DFT results

According to LDA on r²SCAN+rVV10 geometries, a metal-ferroelectric-metal stack of (001)-oriented Pca2_1 HfO₂ and Si-terminated MoSi₂(001) at zero bias (8 cation planes thick, tetragonal MoSi2 strained to fit the film, abrupt single-domain model, polarization counted from cubic fluorite) (remark: not checked against measurements) has an E⊥ in the film (normal to the film plane, negative if opposing P) of 3.5 MV/cm. According to DFT-r2SCAN, the Al–vacancy pair (Al(C)–Vac(C)) in cubic diamond (C) (energetically preferred configuration in each charge state) has a lowest principal value of the elastic dipole tensor for q = -2, EF = E_VBM (positive = expansive) of -12.8 eV, an intermediate principal value of the elastic dipole tensor (positive = expansive) for charge state -2, Fermi level at the VBM of 23.8 eV and a maximum eigenvalue of the elastic dipole tensor Pij for q = -2 and EF = E_VBM (positive = expansive) of 30.9 eV. According to DFT-r2SCAN, a hydroxyl's O at interstitial H (charge -1; with two electrons trapped on metals) in amorphous form of InGaZnO₄ (remark: such values missed their lab check; a learned potential made the glass; some sites may ionize in a larger cell; some sites aren't minima in HSE06; most sites include a lasting rearrangement of the glass; most sites are probably less stable than at charge +1) has an average absolute ¹⁷O quadrupole coupling constant C_Q for the 14 sites where O is bonded to 1 In and 2 Zn of 5.59 MHz. At the PBEsol on HSE06 geometries level, a Ti vacancy defect (Vac(Ti)) in anatase TiO₂ (I4₁/amd) (charge 0, spin 1, about C1 symmetry, nucleus: Ti with 6 O at 1.77 to 2.47 Å, 3.36 Å from the atom with the most spin) (remark: the state is in doubt) shows a ⁴⁷Ti isotropic hyperfine coupling constant of -0.12 MHz, a ⁴⁷Ti anisotropic hyperfine coupling b (A∥ = a + 2b) of -0.50 MHz, an e²qQ/h of ⁴⁷Ti of 48.9 MHz and an atomic spin population (Voronoi partitioning) of 0.007 electrons. At the transition-state theory on r²SCAN+rVV10 level, the reaction [C2H6N]* + Ru(dmbd)(CO)3 → [C2H6N]Ru(dmbd)(CO)2* + CO (Ru(dmbd)(CO)3 = tricarbonyl(2,3-dimethylbutadiene)ruthenium) at a full inhibitor layer of bis(dimethylamino)dimethylsilane (bound by SiMe2(NMe2)2 → SiC4H12N* + C2H6N*; 1.1 per nm²) on clean TiN(100) (10 Pa gas pressure, 1.78 nm² cell) (remark: not checked against measurements; from a constrained structure, not a true saddle; its electronic state is in doubt; with estimated vibrations) shows a log10 of the net turnover frequency in s⁻¹ at 150 °C, neglecting competing reactions of -16.4, a log10 of the net turnover frequency in s⁻¹ at 250 °C, neglecting competing reactions of -13.9 and a log10 of the net turnover frequency in s⁻¹ at 350 °C, neglecting competing reactions of -12.2. At the scalar-relativistic r²SCAN level, a single gas-phase pair of neutral S and Cr atoms (lowest state found, head-on (180° c.m. scattering), c.m. energies) (remark: not checked against measurements) shows a closest-approach distance at 1 eV of 1.591 Å, a closest-approach distance at 3 eV of 1.525 Å, a closest-approach distance at 10 eV of 1.376 Å, a closest-approach distance at 30 eV of 1.167 Å, a closest-approach distance at 100 eV of 0.907 Å and a closest-approach distance at 300 eV of 0.693 Å. According to transition-state theory on r²SCAN+rVV10, the reaction Zn(CH3)2(g) → ZnCH3* + CH3* (dissociative adsorption; ZnCH3 goes to the P atom and CH3 to the In atom) at two top atoms that surface each other across a trough (bare In and bare P) on clean InP (110) (1.47 nm² surface cell) (remark: this method missed its lab check on barriers) has a log10 k_ads→TS (k in s⁻¹) at 400 °C of 11.4, a log10 k_ads→TS (k in s⁻¹) at 550 °C of 11.7 and a log10 k_ads→TS (k in s⁻¹) at 700 °C of 12.0. According to r²SCAN+rVV10, ZrO₂ in the tetragonal P42/nmc phase with 3.12% scandium and 3.12% niobium substitution on the cation sublattice (zero external stress, random alloy modelled by one Zr₃₀ScNbO₆₄ SQS) has a theoretical density of 6.037 g/cm^3 and an effective infrared-active mode frequency of 206 cm^-1. According to ωB97M-V without VV10//ωB97X-D3(BJ), gaseous SF3Cl (name: chlorotrifluorosulfur) (remark: not checked against measurements) has an orientationally averaged static electronic polarizability of 6.29 Å^3. At the LAK level, strontium aluminum germanide (Sr₃Al₂Ge₂) (Immm) (r2SCAN-optimized geometry with lattice parameters a < b < c) shows a Fermi velocity averaged over the Fermi surface of 4.82 ×10⁵ m/s. At the B2GP-PLYP-D3(BJ)//ωB97X-D3(BJ) level, the gas-phase dissociative ionization e⁻ + SnMe3(NC4H8) → SnMe3 + NC4H8⁺ (rearranged) + 2 e⁻ (ligand: pyrrolidino) (remark: not checked against measurements) shows a thermochemical onset at 0 K of 7.94 eV. According to r²SCAN on r²SCAN+rVV10 geometries, an N atom (bonded to 2 C and Ti; one of 2 alike) of intact adsorbed Ti(NMe2)4 on clean NiAl(110) (surface coverage 1.08 nm⁻²) has a N Bader charge (ground state) of -1.22 e. According to ωB97M-V//r²SCAN+rVV10, the reaction Al* + 3 F* + HCl(g) → Al vacancy + AlF2Cl(g) + HF(g) at a top Al atom (originally bonded to 4 F and 2 O) on amorphous AlOF (in a rebuilt form of the surface, 1.39 nm² cell) (remark: r2SCAN+rVV10 missed its lab check on which materials etch; one site of one small amorphous model) has a ΔE_overall per atom removed of 5.61 eV. At the binary-encounter-Bethe (BEB) theory on Hartree-Fock orbitals with an ωB97M-V threshold level, gaseous BMe3(PH3) (name: trimethyl(phosphine)boron) (remark: not checked against measurements) shows a Maxwellian-averaged ionization rate coefficient at an electron temperature of 2 eV of 3.3e-16 m³/s, a Maxwellian-averaged ionization rate coefficient at an electron temperature of 3 eV of 2.9e-15 m³/s, a Maxwellian-averaged ionization rate coefficient at an electron temperature of 5 eV of 2e-14 m³/s and a Maxwellian-averaged ionization rate coefficient at an electron temperature of 10 eV of 1.1e-13 m³/s. At the DFT-HSE06 level, the B-O pair (B(C)–Oᵢ) in 4H-SiC (P6₃mc) (energetically preferred configuration in each charge state) (remark: not checked against measurements) shows a lowest principal value of the elastic dipole tensor for q = +1, EF = E_VBM (positive = expansive) of 5.9 eV, an intermediate principal value of the elastic dipole tensor (positive = expansive) for charge state +1, Fermi level at the VBM of 18.2 eV and a maximum eigenvalue of the elastic dipole tensor Pij for q = +1 and EF = E_VBM (positive = expansive) of 29.0 eV. According to HSE06 on r²SCAN geometries, an O atom (bonded to 1 In, 1 Ga and 1 Zn; 3.67 Å from the defect) at interstitial H (charge -1; as a hydroxyl; nearest metals Zn at 2.6 Å, In at 2.6 Å, In at 2.7 Å, Ga at 2.8 Å and Ga at 3.1 Å) in amorphous InGaZnO_x (In/Ga/Zn molar ratio 4/2/3) (remark: such values missed their lab check; a learned potential made the glass; it may ionize in a larger cell; metals trap two of the electrons, and in HSE06 such forms are almost never as stable as charge +1) has a nuclear quadrupole coupling constant C_Q of ¹⁷O of 5.68 MHz. At the ωB97X-D3(BJ) level, the gas-phase reaction Si(CH3)3(OCH3) + SiH(OSiH3)3 → Si(CH3)3(Si(OSiH3)3) + CH3OH (second reactant: a molecular model of a hydride; surface modeled: silica) shows an activation entropy at 298 K and 1 bar relative to the separated reactants on the singlet surface of -187.0 J/(mol K) and a vibrational zero-point component of Δ‡H on the singlet PES referenced to the separated reactants of 5.2 kJ/mol. According to DFT-r2SCAN, the C-Ge pair (C(O)–Ge(Ga)) in beta-Ga₂O₃ (defect charge +1, 3-fold O site (O–Ga 1.84–1.94 Å) and 4-fold Ga site (Ga–O 1.84–1.87 Å)) (remark: such values missed their lab check) has an initial-state O 1s core-level binding energy shift relative to the pristine crystal for an atom 2.1 Å from the defect center of 2.60 eV, an initial-state O 1s core-level binding energy shift relative to the pristine crystal for an atom 2.2 Å from the defect center of 0.69 eV, an initial-state O 1s core-level binding energy shift relative to the pristine crystal for an atom 2.3 Å from the defect center of 0.80 eV, an initial-state O 1s core-level binding energy shift relative to the pristine crystal for an atom 2.4 Å from the defect center of 0.96 eV, an initial-state O 1s core-level binding energy shift relative to the pristine crystal for an atom 2.9 Å from the defect center of 0.11 eV and an initial-state O 1s core-level binding energy shift relative to the pristine crystal for an atom 3.0 Å from the defect center of 0.29 eV. According to DFT-r2SCAN, the asymmetric 61.9° grain boundary (1 -5 5)/(-7 -1 1) (Σ17) in bcc W (remark: a lower structure may exist) has an area-normalized excess volume of 0.29 Å and a minimum W-W distance of 2.44 Å. At the optB88-vdW//r²SCAN+rVV10 level, tetrakis(dimethylamido)zirconium adsorbed on a full inhibitor layer of bis(dimethylamino)dimethylsilane (bound by SiMe2(NMe2)2 + H* → SiC4H12N* + C2H7N; 2.3 per nm²) on hydroxylated monoclinic ZrO2(-111), with 4.5 bridging OH per nm² (1.33 nm² cell) (remark: not checked against measurements; the reference layer relaxed to a lower form) shows an energy of molecular adsorption, with negative values meaning bound of -0.82 eV. According to ωB97M-V//ωB97X-D3(BJ), gas-phase bond cleavage in GeOI⁻ yielding GeI + O⁻ (remark: not checked against measurements) has an E_diss at 0 K of 6.18 eV. According to harmonic transition-state theory on optB88-vdW//rev-vdW-DF2, the dissociation of adsorbed NO into adsorbed N and O on Rh(111) (remark: the same calculation in rev-vdW-DF2 missed its lab check on barriers) has a log10 of the rate constant of the forward reaction in s⁻¹ at 200 °C of -2.6, a log10 of the rate constant of the forward reaction in s⁻¹ at 300 °C of 0.1, a log10 of the rate constant of the forward reaction in s⁻¹ at 400 °C of 2.0 and a base-10 logarithm of the per-site reverse rate constant in s⁻¹ at 300 °C and unit coverages of -8.1. At the rev-vdW-DF2//r²SCAN+rVV10 level, SiF2 adsorbed on amorphous SiO2 with 4.1 OH per nm² (coverage 0.69 per nm², reacted: its Si on 1 O and 1 Si, inserted into a surface bond, and in the surface 1 Si-O bond opened) (remark: the same calculation in r2SCAN+rVV10 missed its lab check; one small patch, and a learned potential made the glass; the surface is metastable, as it has a lower form; other products may be lower) shows an E_ads for reactive adsorption from the gas phase (negative if exothermic) of -1.43 eV. According to HSE06 ΔSCF on r²SCAN geometries, the Ge-N pair (Ge(Ga)–Nᵢ) in wurtzite GaN (P6₃mc) (charge 0, atom: N with 1 Ge at 1.90 Å and 3 Ga at 1.98 to 1.99 Å, 1.9 Å from the defect) (remark: such values missed their lab check) has an EB(N 1s) − EB(N 1s, perfect crystal) of 0.52 eV. At the a mean-field microkinetic model on RPBE//rev-vdW-DF2 (worse than guessing on published processes) level, thermal atomic layer deposition of WSi₂ from WBr₅ followed by Si₂H₆ on the Si-terminated (112) surface of tetragonal WSi₂ (doses: 10 Pa for 2 s then 100 Pa for 10 s, with 5 s purges) (remark: this model missed its lab check; growth from the precursor alone may be false; some by-products' volatility is assumed; saturation is unsure, as dense layers rebuild the surface; no growth of WSi2; that may be false, as this functional puts deposition too far uphill) shows a net growth per cycle of silicon at a deposition temperature of 200 °C of -0.046 atoms/nm², a net growth per cycle of tungsten at a deposition temperature of 200 °C of -0.023 atoms/nm², a net growth per cycle of silicon at a deposition temperature of 300 °C of 0.00 atoms/nm² and a net growth per cycle of tungsten at a deposition temperature of 300 °C of 0.042 atoms/nm². According to r²SCAN+rVV10, a free-standing α-PbO₂-type (Pbcn) GeO₂(001) slab with 4 cation layers (indexed with a = 4.3 Å, b = 5.3 Å, c = 4.8 Å, no adsorbates) (remark: not checked against measurements; it may have no barrier to the lower form; only metastable) has a surface stress fxx (x along the 4.30 Å cell edge, tensile > 0) of 1.87 N/m, a surface stress f⊥ (perpendicular to the 4.30 Å cell edge, positive for tension) of 0.66 N/m and a magnitude of the surface stress fxy (x along the 4.30 Å cell edge) of 0.00 N/m. At the optB88-vdW//rev-vdW-DF2 level, the reaction Ru(acac)3* + H* → Ru(acac)2* + Hacac* on Ru(0001) (Hacac: acetylacetone (enol), acac: acetylacetonate) (remark: this method puts whole depositions too far uphill; an adsorbed state has a lower form, perhaps behind a barrier) shows a ΔrE for separately adsorbed species of -1.08 eV. According to ωB97M-V/SMD//B3LYP-D4 with no outer waters, the displacement of one H₂O from [Cd(H₂O)₇]²⁺(aq) by C₂H₃O₂⁻(aq) to form [Cd(C₂H₃O₂)(H₂O)₆]⁺(aq) (ligand, in any protonation state: acetate) (remark: this method missed its lab check; the method's mean absolute error on like measurements is 8.1 log units) has a base-10 logarithm of the binding constant K at 25 °C of 4.7 and a standard Gibbs free energy of reaction at 25 °C of -27.0 kJ/mol. According to r²SCAN with semicore states, a Ga atom (bonded to 5 O at 1.87 to 2.11 Å) in amorphous In-Ga oxide (In:Ga = 1:2) (defect-free, quenched sample 1) (remark: such values missed their lab check; a learned potential made the glass) has a C_Q(⁷¹Ga) of 15.0 MHz. According to B2GP-PLYP-D3(BJ)//ωB97X-D3(BJ), F⁻ formation from gaseous OsF₂ by electron-induced ion-pair dissociation, leaving OsF⁺ (remark: not checked against measurements) has a thermochemical onset at 0 K of 10.71 eV. At the HSE06 on r²SCAN+rVV10 geometries level, the 180° wall between polar domains on the (112̄0) plane of wurtzite ZnO (armchair IDB, +4% biaxial strain in the c-plane) (remark: not checked against measurements; small changes of the gap are unreliable) shows a calculated bandgap energy (of a single domain, on the supercell's k-mesh) of 2.50 eV, a calculated bandgap energy (with the walls, on the supercell's k-mesh) of 2.50 eV, a VBM shift relative to a single domain of 0.01 eV and a conduction band edge relative to a single domain's of 0.01 eV. At the ωB97M-V//ωB97X-D3(BJ) level, the gas-phase fragmentation [Mo(C₂H₄)]⁺ → Mo⁺ + C₂H₄ (remark: not checked against measurements) shows an E_diss at 0 K of 1.37 eV.